the aqueous cleavage of the Si-N bond of Si(NH2)2F-N(SiH3)2 (a cluster model of silicon nitride) by water (helped by NH3), 3 further explicit waters, etchant at 1 mol/L, associative path | B3LYP-D4/C-PCM (remark: this method missed its lab check; probably overstates the barrier, as another protonated group would leave first; ωB97M-V's Si-N barriers are far below those from measured etch rates) | ΔG(lower → upper point) at T = 25 °C using the barrier-determining pair from ωB97M-V: 68.8 kJ/mol